r2SCAN meta-GGA gives an O atom (neighbours Ga at 1.80 Å (which has 4 O), Ga at 1.85 Å (4 O), Zn at 2.00 Å (4 O); 3.36 Å from the defect) at an O vacancy (charge +2; the missing O was bonded to 2 Ga and 1 Zn; nearest metals Zn at 2.6 Å, Ga at 2.9 Å, Ga at 3.0 Å, Ga at 3.1 Å and Ga at 3.2 Å) in non-crystalline Ga-Zn oxide of metal composition Ga:Zn = 2:1 (remark: not checked against measurements; a learned potential made the glass; without the cell's charged background, about 0.2 eV higher per unit of positive charge; with the core hole its sign may differ) an O 1s binding energy shift in the initial-state approximation, relative to the O mean in the pristine film of 0.08 eV and a ΔE_B(O 1s, initial state) with respect to the same site in the defect-free cell of 0.62 eV.
r2SCAN meta-GGA gives an O atom (bonded to 2 In and 2 Zn; 3.94 Å from the defect) at an O vacancy (charge +2; the missing O was bonded to 1 In, 1 Ga and 1 Zn; nearest metals Ga at 2.1 Å, In at 2.4 Å, Zn at 2.4 Å, Zn at 2.8 Å and In at 3.2 Å) in a-InGaZnO₄ at a low density of 5.24 g/cm³ (remark: not checked against measurements; a learned potential made the glass; without the cell's charged background, about 0.2 eV higher per unit of positive charge; with the core hole its sign may differ) an O 1s binding energy shift in the initial-state approximation, relative to the O mean in the pristine film of 0.32 eV and a ΔE_B(O 1s, initial state) with respect to the same site in the defect-free cell of -0.02 eV.
r2SCAN meta-GGA predicts that an O atom (bonded to 1 In and 3 Zn; 3.24 Å from the defect) at interstitial H (charge -1; as a hydroxyl; nearest metals In at 2.5 Å, In at 2.6 Å, Zn at 2.6 Å, Zn at 2.7 Å and In at 2.9 Å) in amorphous In-Ga-Zn oxide (In:Ga:Zn = 5:1:6) (remark: not checked against measurements; a learned potential made the glass; it may ionize in a larger cell; metals trap two of the electrons, and in HSE06 such forms are almost never as stable as charge +1; includes a lasting rearrangement of the glass; without the cell's charged background, about 0.2 eV higher per unit of positive charge; with the core hole its sign may differ) has an O 1s binding energy shift in the initial-state approximation, relative to the O mean in the pristine film of 0.23 eV and a ΔE_B(O 1s, initial state) with respect to the same site in the defect-free cell of -0.18 eV.
r2SCAN meta-GGA gives an O atom (bonded to 1 Ga and 3 Zn; 3.97 Å from the defect) at an O vacancy (charge 0; the missing O was bonded to 2 Ga and 1 Zn; nearest metals Ga at 1.5 Å, Ga at 1.8 Å, Zn at 2.7 Å, Ga at 3.4 Å and Zn at 3.5 Å) in amorphous mixed oxide of indium, gallium and zinc in the atomic proportions 1:3:2 (remark: not checked against measurements; a learned potential made the glass; with the core hole its sign may differ) an O 1s binding energy shift in the initial-state approximation, relative to the O mean in the pristine film of 0.06 eV and a ΔE_B(O 1s, initial state) with respect to the same site in the defect-free cell of 0.10 eV.
r2SCAN meta-GGA gives an O atom (bonded to 1 Ga and 2 Zn; 2.64 Å from the defect) at interstitial H (charge -1; as H on metal; nearest metals Ga at 1.6 Å, Zn at 1.9 Å, Zn at 2.6 Å, Ga at 2.7 Å and Ga at 3.1 Å) in amorphous mixed oxide of indium, gallium and zinc in the atomic proportions 1:3:6 (remark: not checked against measurements; a learned potential made the glass; usually not the lowest form at this charge; without the cell's charged background, about 0.2 eV higher per unit of positive charge; with the core hole its sign may differ) an O 1s binding energy shift in the initial-state approximation, relative to the O mean in the pristine film of -0.21 eV and a ΔE_B(O 1s, initial state) with respect to the same site in the defect-free cell of -0.12 eV.
r2SCAN meta-GGA gives an O atom (bonded to 1 Ga and 2 Zn; 3.46 Å from the defect) at interstitial H (charge +1; as a hydroxyl; nearest metals Zn at 2.3 Å, Ga at 2.4 Å, Ga at 2.7 Å, Zn at 2.9 Å and Zn at 3.1 Å) in amorphous mixed oxide of indium, gallium and zinc in the atomic proportions 1:1:2 (remark: not checked against measurements; a learned potential made the glass; includes a lasting rearrangement of the glass; without the cell's charged background, about 0.2 eV higher per unit of positive charge; with the core hole its sign may differ) an O 1s binding energy shift in the initial-state approximation, relative to the O mean in the pristine film of 0.06 eV and a ΔE_B(O 1s, initial state) with respect to the same site in the defect-free cell of 0.25 eV.
r2SCAN meta-GGA gives an O atom (bonded to 4 In; 3.67 Å from the defect) at an O vacancy (charge +2; the missing O was bonded to 3 In; nearest metals In at 2.5 Å, In at 2.7 Å, In at 2.8 Å, In at 2.9 Å and In at 3.6 Å) in amorphous In2O3 (remark: not checked against measurements; a learned potential made the glass; without the cell's charged background, about 0.2 eV higher per unit of positive charge; with the core hole its sign may differ) an O 1s binding energy shift in the initial-state approximation, relative to the O mean in the pristine film of 0.18 eV and a ΔE_B(O 1s, initial state) with respect to the same site in the defect-free cell of 0.18 eV.
r2SCAN meta-GGA predicts that an O atom (bonded to 3 Ga; 3.93 Å from the defect) at an O vacancy (charge +2; the missing O was bonded to 3 Ga; nearest metals Ga at 2.2 Å, Ga at 2.4 Å, Ga at 2.7 Å, Ga at 3.4 Å and Ga at 3.5 Å) in glassy Ga₂O₃ (remark: not checked against measurements; a learned potential made the glass; without the cell's charged background, about 0.2 eV higher per unit of positive charge; with the core hole its sign may differ) has an O 1s binding energy shift in the initial-state approximation, relative to the O mean in the pristine film of 0.20 eV and a ΔE_B(O 1s, initial state) with respect to the same site in the defect-free cell of 0.34 eV.